Calculated properties

Task: estimate the HSE06 ΔSCF on r2SCAN+rVV10 geometries result for a C atom (in C5HF6O2; bonded to O and 2 C; one of 2 alike) of reacted hexafluoroacetylacetone (enol) (split into C5HF6O2 (on Hf) and H (on O)) on aminated monoclinic HfO2(001) with 3.8 × 10¹⁴ cm⁻² bridging NH2 and 3.8 × 10¹⁴ cm⁻² bridging OH (adsorbate coverage of 0.95 per nm²) (remark: its lab check passed, but had no case like this; the surface is metastable, as it has a lower form; other products may be lower; less sure, as electrons probably drifted into a level that the hole pulls down).
Answer: C 1s core ionization energy (relative to the vacuum level of the surface with no adsorbate, calibrated using one experimental peak) 292.24 eV

Q: What does HSE06 ΔSCF on r2SCAN+rVV10 geometries give for a C atom (in a molecule with no bond to the surface; bonded to 2 H and 2 C; one of 2 alike) of intact adsorbed tricarbonyl(1,3-cyclohexadiene)ruthenium on OH-terminated amorphous Al2O3 (7.2 OH nm⁻²) (adsorbate coverage of 0.90 per nm²) (remark: its lab check passed, but had no case like this; one small patch, and a learned potential made the glass; the surface is metastable, as it has a lower form)?
A: The C 1s core ionization energy (relative to the vacuum level of the surface with no adsorbate, calibrated using one experimental peak) is 289.95 eV.

Task: estimate the PBEsol ΔSCF on r2SCAN+rVV10 geometries result for a C atom (bonded to 3 H and C; 0.4 Å below the adsorbate-free surface's top heavy atom; one of 2 alike) of intact adsorbed AlEt3 on dried amorphous SiO2 surface with strained, exposed Si and a free OH density of 1.4 nm⁻² (adsorbate coverage of 0.69 per nm²) (remark: its lab check passed, but had no case like this; one small patch, and a learned potential made the glass; the surface is metastable, as it has a lower form; at best metastable, as a reacted form is lower).
Answer: C 1s core ionization energy (relative to the vacuum level of the surface with no adsorbate, calibrated using one experimental peak) 289.54 eV

Task: estimate the RPBE ΔSCF on r2SCAN+rVV10 geometries result for a C atom (bonded to 2 H, N and C; one of 4 alike) of intact adsorbed SiH2(NEt2)2 on bare Cu(111) (coverage 0.67 per nm²) (remark: its lab check passed, but had no case like this).
Answer: C 1s binding energy (referenced to the Fermi level, calibrated to one measured line) 285.92 eV